Computed values

Task: estimate the HSE06+BSE result for Ca4H3F5 (P-43m).
Answer: binding energy of the first direct exciton 1.842 eV, EX (lowest bright state) 5.000 eV and index of refraction at 589 nm (excitons included) 1.760

Task: estimate the GGA-PBEsol result for ZnCd2MgTe4 (Pmm2).
Answer: hole conductivity effective mass (directional harmonic mean) 0.220 m_0, polycrystalline shear modulus in the Voigt-Reuss-Hill approximation 15.10 GPa, Hill-averaged Young's modulus 40.43 GPa, ν (Hill average) 0.339 and longitudinal wave speed cL in a polycrystal 3.417 km s⁻¹

Q: What does GGA-PBEsol give for Al4NPAs2 (P-4m2)?
A: The bulk modulus is 93 GPa.

Q: What does GGA-PBEsol give for NiScLiGe (F-43m)?
A: The hole conductivity effective mass (directional harmonic mean) is 0.387 m_0, the polycrystalline shear modulus in the Voigt-Reuss-Hill approximation is 74.99 GPa, the Hill-averaged Young's modulus is 183.7 GPa, the elastic stiffness coefficient c11 is 182.5 GPa and the elastic stiffness coefficient c12 is 75.71 GPa.

Task: estimate the HSE result for AlTi2LaC (P4/mmm).
Answer: polycrystalline shear modulus in the Voigt-Reuss-Hill approximation 54.06 GPa, Hill-averaged Young's modulus 138.9 GPa, elastic stiffness coefficient c11 198.0 GPa, elastic stiffness coefficient c12 108.8 GPa, elastic stiffness coefficient c13 31.16 GPa and elastic stiffness coefficient c33 231.1 GPa

Task: estimate the MACE-MPA-0 (machine-learned potential) result for ScHfRuNi (F-43m).
Answer: ΔHf -0.6 eV atom⁻¹

Q: What does GGA-PBEsol give for NiRuNb2 (P4/mmm) (at the lattice parameters of W2RuNi) (remark: without LO-TO splitting)?
A: The maximum zone-center phonon frequency (no LO-TO splitting) is 301 cm^-1.

Task: estimate the r2SCAN+SOC result for TlAgCs2F6 (Fm-3m).
Answer: ΔHf -2.3 eV atom⁻¹